Calculated properties

monoclinic In5GaP5As [Cm, No. 8], selenium-for-phosphorus substitution (site 5 of 5), 1-in-15 replacement / DFT-r2SCAN / calculated max. energy gap near E_F 0.880 eV / calculated ε(lowest unoccupied) − ε(highest occupied) 0.000 eV
triclinic In4Ta4CO15 [P1, No. 1] / LC-ωPBE / calculated max. energy gap near E_F 7.874 eV / calculated ε(lowest unoccupied) − ε(highest occupied) 7.874 eV / highest spin magnetic moment among all atomic sites 1.206 μB